Q: What does scalar-relativistic MP2 give for a single gas-phase pair of neutral Rb and Ba atoms (state: lowest found, energy reference: free atoms) (remark: not checked against measurements; less sure, as one determinant describes the pair poorly)?
A: The energy relative to the separated atoms at R = 0.5 Å is 2922.0 eV.

Q: What does HSE06 give for an interstitial O2 molecule in a-InZnO with In:Zn = 5:1 (at the edge of a void, where it stays an S = 1 O2 molecule at net charge 0, neither O attached to a metal atom) (remark: a learned potential made the glass; not checked against measurements, and a related check on crystals missed; one site in one model)?
A: The (0/2-) thermodynamic transition level below the conduction band edge is 0.46 eV.

Task: estimate the PBE0-D3(BJ)/SMD//B3LYP-D4 with no outer waters result for the aqueous conversion of [MoCl3(OH)2(H2O)]⁻ (octahedral, triplet) to [MoOCl3(H2O)2]⁻ (octahedral, singlet) (equation balanced using liquid H2O) (remark: not checked against measurements).
Answer: standard Gibbs energy difference (products − reactants) at 25 °C 28.1 kJ mol⁻¹

Q: What does rev-vdW-DF2 give for cleavage of a bond to H in BHN(C(CH3)(NCH3))(CH3)* forming BN(C(CH3)(NCH3))(CH3)* and H* on cobalt (0001)?
A: The breaking B-H bond distance at the TS is 1.71 Å, the modulus of the imaginary harmonic frequency of the transition structure on a rigid slab is 449 cm⁻¹ and the net adsorbate charge at the transition state from Bader analysis is -0.16 e.

Q: What does r2SCAN give for tetragonal (P42/nmc) ZrO2 with Ge on 12.5% of the cation sites, with the dopants clustered on neighbouring sites (stress-free, Zr28Ge4O64 cell) (remark: the same calculation in r2SCAN+rVV10 missed its lab check)?
A: The average low-frequency dielectric constant at constant strain is 39.2, the lowest principal clamped static permittivity ε^S is 18.9, the intermediate principal static κ at fixed strain is 46.0 and the maximum principal static dielectric constant, strain-clamped is 52.8.

Q: What does HSE06 (partly with r2SCAN force constants) + T-matrix and Boltzmann transport give for H on As's site in zinc-blende GaAs (F-43m) (neutral, H relaxed off the site, like an interstitial beside a vacancy) (remark: the same calculation in r2SCAN missed its lab check; from a small supercell, whose images affect the defect strongly; rough, as an atom is too loosely held to be harmonic)?
A: The defect concentration for a 10% reduction in lattice thermal conductivity at 300 K is 1.8e+18 cm^-3 and the defect concentration for a 50% reduction in lattice thermal conductivity at 300 K is 2.9e+19 cm^-3.

Q: What does rev-vdW-DF2 on r2SCAN+rVV10 geometries give for one CH4 molecule in low-k organosilicate glass (SiCOH) with a 1:1 CH3:Si ratio (Si22C22O33H66 supercell) (most stable location in one simulation box, center-to-nearest-atom distance in undisturbed glass: 2.64 Å, shortest H···H contact: 2.31 Å) (remark: not checked against measurements; the glass is a bond-switching model)?
A: The incorporation energy relative to the isolated gas species (negative if bound) is -0.25 eV.

Task: estimate the r2SCAN result for an In atom (neighbours O at 2.08, 2.16, 2.21, 2.21, 2.26 and 2.32 Å; nearest metal Ga at 3.14 Å; 4.16 Å from the defect) at an O vacancy (charge +1; the missing O was bonded to 2 In and 1 Ga; nearest metals In at 2.1 Å, In at 2.3 Å, Ga at 3.3 Å, In at 3.4 Å and In at 3.6 Å) in amorphous ternary oxide containing indium and gallium in a mole ratio of 1 to 1 (remark: not checked against measurements; a learned potential made the glass; it may ionize in a larger cell; this method's Ga and In couplings were 30 to 70% too small in two measured radicals; the isotropic part lacks core polarization; this form is never the stable one in HSE06).
Answer: isotropic hyperfine constant A_iso of ¹¹⁵In 168 MHz, smallest-magnitude principal value of the ¹¹⁵In hyperfine tensor 166 MHz, intermediate-magnitude principal value of the ¹¹⁵In hyperfine tensor 167 MHz and largest-magnitude eigenvalue of the In-115 hyperfine matrix 171 MHz

Task: estimate the r2SCAN + Boltzmann transport with a constant mean free path result for SrAu2Ga2 (P4/nmm) (DFT-r2SCAN optimised crystal structure) (remark: this method missed its lab check; the mean Hall coefficient's sign depends on the scattering that is assumed; the bands' parts of the mean Hall coefficient nearly cancel, so unequal scattering could change even its sign; so anisotropic that a polycrystal's value can lie far from the mean).
Answer: initial slope dρ_H/dB of the ordinary Hall resistivity for B ∥ a at 295 K (negative if electron-like) 0.596 ×10⁻¹⁰ m³/C, low-field ordinary Hall coefficient R_H at 295 K for B ∥ c 0.124 ×10⁻¹⁰ m³/C and orientationally averaged weak-field ordinary Hall coefficient at 295 K 0.439 ×10⁻¹⁰ m³/C

Task: estimate the PBEsol result for wurtzite-structure AlN ((0001) thin film, in-plane biaxial strain -1%, homogeneous ferroelectric switching along the path through the planar h-BN-like configuration).
Answer: half of the polarisation reversal 2P_s along the c-axis 138.8 μC/cm²

Task: estimate the ωB97M-V//ωB97X-D3(BJ) result for the gas-phase dissociation SnMe3(SiMe3) → SnMe3 + SiMe3 (remark: not checked against measurements).
Answer: D_0 2.98 eV

Task: estimate the LAK on r2SCAN geometries result for an O atom (bonded to 1 In and 3 Zn; 3.48 Å from the defect) at an O vacancy (charge 0; the missing O was bonded to 1 In and 2 Zn; nearest metals Zn at 1.4 Å, In at 1.7 Å, Zn at 1.8 Å, In at 3.2 Å and Zn at 3.5 Å) in amorphous InGaZnO4 (cooled at 270 K/ps) (remark: such values missed their lab check; a learned potential made the glass; the structure isn't a minimum in HSE06).
Answer: ¹⁷O quadrupolar coupling constant C_Q 3.04 MHz

Task: estimate the HSE06 ΔSCF on r2SCAN+rVV10 geometries result for a Si atom (in C3H7O2Si; bonded to O and 2 C, and to O of the surface) of the adsorbed product of the step O-SiMe2(NMe2)* + HCOOH → O-SiMe2(O2CH)* + HNMe2 (earlier: SiMe2(NMe2)2 binds at O-H and loses NMe2 as HNMe2) on hydroxylated α-cristobalite SiO2(101) (single silanols, 4.9 OH/nm²) (adsorbate coverage of 0.61 per nm²) (remark: not checked against measurements; the product may have lower forms).
Answer: silicon 2p3/2 binding energy minus that of silicon bonded to 2 nitrogen and 2 carbon atoms in gaseous SiMe2(NMe2)2 1.96 eV

Task: estimate the HSE06 result for a Nb atom occupying a W lattice site (Nb_W) in 2H-WSe2 (P6_3/mmc) (μ_i = μ_i(pure element) for every species) (remark: a hybrid suits this metal reservoir poorly; not checked against measurements).
Answer: defect formation energy E^f for a mid-gap Fermi level -1.64 eV, ground-state defect charge for E_F − E_V = E_g/2 -1 e, formation energy in the 0 charge state with the Fermi level at the valence band maximum -1.04 eV and formation energy in the -1 charge state with the Fermi level at the valence band maximum -0.89 eV

Q: What does PBEsol + Boltzmann transport with a constant mean free path give for LaIr3B2 (P6/mmm) (DFT-r2SCAN optimised crystal structure) (remark: not checked against measurements)?
A: The Δρ_⊥/ρ_0 (orbital, averaged over three axes, Bλ = 100 T·nm) is 1.4 %, the Δρ_⊥/ρ_0 (orbital, averaged over three axes, Bλ = 1000 T·nm) is 52 %, the longitudinal orbital MR (three-axis average, field × mean free path = 100 T nm) is 0.49 % and the longitudinal orbital MR (three-axis average, field × mean free path = 1000 T nm) is 9.2 %.

Q: What does ωB97M-V//ωB97X-D3(BJ) give for the gas-phase dissociative electron attachment e⁻ + YMe2 → YMe + CH3⁻ (remark: not checked against measurements)?
A: The 0 K thermochemical threshold energy is 2.27 eV.